First-principles data

DD-r2SCAN gives a zinc-on-zirconium substitution (ZnZr) in monoclinic ZrO2 (M_tot = 0 μ_B at q = 0, M_tot = 1 μ_B at q = -1) (remark: one charge is never the lowest (negative U); one vibration describes it poorly; such values missed their lab check) an accepting-mode phonon energy ħΩ for charge state 0, along the 0/-1 configuration coordinate of 84 meV, a HR factor, q = -1, starting at the q = 0 geometry of 140 and an accepting-mode phonon energy ħΩ for charge state -1, along the 0/-1 configuration coordinate of 29 meV. DFT (r2SCAN) gives a vacancy of Ga next to interstitial H in beta-Ga2O3 (C2/m) (on the Ga site with 4 O neighbours at a mean 1.84 Å, net spin 2 μB at charge +2 and 1 μB at charge +1) (remark: the same atoms are lower as another defect; one vibration describes it poorly; such values missed their lab check) an accepting-mode phonon energy ħΩ for charge state +2, along the +2/+1 configuration coordinate of 19 meV, a HR factor, q = +1, starting at the q = +2 geometry of 73 and an accepting-mode phonon energy ħΩ for charge state +1, along the +2/+1 configuration coordinate of 28 meV.